Computed values

gaseous SiMe(OEt)3, name: triethoxy(methyl)silane | G0W0@ωB97X-D3(BJ)//ωB97X-D3(BJ) | IE of occupied level 13, numbered from the top with degenerate levels merged 16.2 eV | IE of occupied level 14, numbered from the top with degenerate levels merged 16.7 eV | IE of occupied level 15, numbered from the top with degenerate levels merged 17.7 eV
amorphous InGaZnO_x (In/Ga/Zn molar ratio 5/1/3), 13 O atoms (those within 4 Å of the defect) at an O vacancy holding one H (charge -1; as H on metal; the missing O was bonded to 3 In and 1 Zn; nearest metals In at 2.0 Å, In at 2.0 Å, Zn at 2.3 Å, In at 2.5 Å and In at 3.7 Å) | r²SCAN (remark: not checked against measurements; a learned potential made the glass; it may ionize in a larger cell; metals trap two of the electrons, and in HSE06 such forms are almost never as stable as charge +1; without the cell's charged background, about 0.2 eV higher per unit of positive charge) | initial-state contribution to the mean oxygen 1s binding-energy shift from the same atoms in the absence of the defect -0.09 eV
zinc oxide, pair made of nitrogen incorporated on the oxygen sublattice and copper incorporated on the zinc sublattice, charge -1, spin 1/2, about C3v symmetry, nucleus: Zn with 1 N at 1.92 Å and 3 O at 2.01 to 2.03 Å, 3.09 Å from the atom with the most spin, mean of 3 alike | r²SCAN on HSE06 geometries | C<sub>Q</sub>(⁶⁷Zn) -22.2 MHz | Voronoi spin population of the atom 0.010 electrons
amorphous InGaZnO_x (In/Ga/Zn molar ratio 3/2/1), O atom (bonded to 1 In, 1 Ga and 1 Zn; 2.54 Å from the defect) at an O vacancy holding two H (charge 0; as two H on metals; the missing O was bonded to 2 In, 1 Ga and 1 Zn; nearest metals Zn at 1.7 Å, Ga at 2.0 Å, In at 2.8 Å, In at 2.8 Å and In at 3.2 Å) | HSE06 on r²SCAN geometries (remark: such values missed their lab check; a learned potential made the glass; includes a lasting rearrangement of the glass) | ¹⁷O C_Q 3.65 MHz